DFT results

normal spinel cobalt gallate was studied in r²SCAN+U, where its formation energy per atom equals -1.96 eV per atom. LaHg2 (P6/mmm) was studied in r2SCAN, where its formation energy per atom equals -0.59 eV per atom. Within r2SCAN, hexagonal AlMn$_3$Nb$_2$ (P6$_3$/mmc) is found to have a formation energy per atom of -0.19 eV per atom. Within PBEsol, cubic Ho$_3$NSn (Pm$\bar{3}$m) is found to have a formation energy per atom of -1.17 eV per atom. hexagonal Fe$_3$GaTa$_2$ (P6$_3$/mmc) was studied in r2SCAN, where its formation energy per atom equals -0.21 eV per atom. Within r²SCAN+rVV10, Ag3SnTe3 (R-3) is found to have a formation energy per atom of -0.04 eV per atom. monoclinic MgSc$_2$Te$_4$ (C2/m) was studied in HSE06, where its formation energy per atom equals -1.33 eV per atom. Within r2SCAN, hexagonal HLaTe (P$\bar{6}$m2) is found to have a formation energy per atom of -1.49 eV per atom. Within r2SCAN, monoclinic CrSi$_4$Ti (P2) is found to have a formation energy per atom of -0.34 eV per atom. Within r²SCANh, Ag₂HgSnTe₄ (I-4) is found to have a formation energy per atom of -0.22 eV per atom. When PoO2 (Fm-3m) is measured, the formation enthalpy is -60 kcal/mol, or -0.867 eV/atom (298 K). Within B3LYP, cubic polonium(IV) oxide (Fm$\bar{3}$m) is found to have a formation energy per atom of -0.86 eV per atom. tetragonal AlSn$_2$Zr$_5$ (I4/mcm) was studied in r2SCAN, where its formation energy per atom equals -0.59 eV per atom. TaAu3 (Pm-3m) was studied in r2SCAN, where its formation energy per atom equals 0.29 eV per atom. trigonal C$_2$HfTa$_3$ (P$\bar{3}$m1) was studied in r2SCAN, where its formation energy per atom equals -0.64 eV per atom. rhombohedral Hf$_3$MgN$_4$ (R$\bar{3}$m) was studied in r2SCAN, where its formation energy per atom equals -1.77 eV per atom. Within r2SCAN, monoclinic CoCu$_2$Sc$_8$ (C2/m) is found to have a formation energy per atom of -0.16 eV per atom. monoclinic ClMoO$_4$Sm (C2/m) was studied in HSE06, where its formation energy per atom equals -2.57 eV per atom. Within r2SCAN, rhombohedral AlEr$_2$Fe$_3$ (R$\bar{3}$m) is found to have a formation energy per atom of -0.18 eV per atom. tetragonal MoTe$_4$Ti$_4$ (I4/m) was studied in PBEsol, where its formation energy per atom equals -0.69 eV per atom. CuMnVO4 (Cmcm) was studied in r²SCAN+U, where its formation energy per atom equals -1.94 eV per atom. Within r2SCAN, triclinic AsBi$_3$O$_{12}$W$_2$ (P1) is found to have a formation energy per atom of -1.80 eV per atom. Within r2SCAN, spinel CrFeO$_4$Zn (Imma) is found to have a formation energy per atom of -1.97 eV per atom. Within r2SCAN, orthorhombic GeNb$_5$ (Cmmm) is found to have a formation energy per atom of -0.19 eV per atom. Within r²SCAN+U, triclinic AgF$_6$Ti (P$\bar{1}$) is found to have a formation energy per atom of -2.75 eV per atom.